{"compound": "SiO2/Si(110) interface", "system": "Si vacancy (charge -1; spin moment 1 μB; 2.9 Å into the Si from the interface; nearest its centre are Si at 1.8 Å, Si at 2.1 Å and Si at 2.2 Å) in a stack", "method": "PBEsol on HSE06 geometries", "remark": "atoms' shifts narrowly missed their lab check; one small model of the interface", "initial-state Si 2p XPS shift produced by the defect at a single atomic site 1.8 Å from its center [eV]": 0.37, "initial-state Si 2p XPS shift produced by the defect at a single atomic site 2.1 Å from its center [eV]": 0.03, "change in Si 2p binding energy on introducing the defect (initial-state model, single atom, lower in value of 2 kinds of site 2.2 Å from the defect centre) [eV]": -0.48, "defect-induced Si 2p XPS binding energy shift in the initial-state approximation for the one atom of the higher-valued of 2 types located 2.2 Å from the center of the defect [eV]": -0.39, "initial-state O 1s XPS shift produced by the defect at a single atomic site 2.6 Å from its center [eV]": 0.02, "initial-state Si 2p XPS shift produced by the defect at a single atomic site 3.4 Å from its center [eV]": -0.02}
{"compound": "Si3N4 on the polar faces of GaN", "system": "N vacancy (charge -1; 4.0 Å into the amorphous Si3N4 from the interface at the N face (000-1) of GaN; nearest its centre are Si at 1.3 Å, Si at 2.1 Å and N at 2.3 Å) in a stack", "method": "PBEsol on HSE06 geometries", "remark": "atoms' shifts narrowly missed their lab check; one small model of the interface; a bond of the stack has broken", "initial-state Si 2p XPS shift produced by the defect at a single atomic site 1.3 Å from its center [eV]": -0.06, "initial-state Si 2p XPS shift produced by the defect at a single atomic site 2.1 Å from its center [eV]": -0.50, "change in N 1s binding energy on introducing the defect (initial-state model, single atom, lower in value of 2 kinds of site 2.3 Å from the defect centre) [eV]": -0.41, "defect-induced N 1s XPS binding energy shift in the initial-state approximation for the one atom of the higher-valued of 2 types located 2.3 Å from the center of the defect [eV]": -0.20, "initial-state N 1s XPS shift produced by the defect at a single atomic site 2.6 Å from its center [eV]": -0.29, "initial-state N 1s XPS shift produced by the defect at a single atomic site 2.7 Å from its center [eV]": -0.27}